First-principles data

compound & case & theory & result \\
\hline
clean germanium-terminated silicon (001) surface, 2×1 & reaction Ge2H6(g) → GeH3* + GeH3* (dissociative adsorption; the two halves go to facing atoms of two dimer rows) at whichever two nearby dimer atoms give the lowest path (bare Ge and bare Ge), 2.36 nm² simulation cell & r²SCAN+rVV10 & d_Ge–Ge in the final state (FS), shorter of two bonds formed 2.42 Å; d_Ge–Ge in the final state (FS), longer of two bonds formed 2.42 Å \\
Ge(100) (2×1) reconstructed surface with every dimer atom capped by one H & reaction Ge2H6 → GeH2(GeH3)* + H*, 1.28 nm² periodic slab model & r²SCAN+rVV10 & length of the new Ge-Ge bond in the product 2.42 Å; length of the H-Ge bond created by the reaction, measured in the product 1.53 Å \\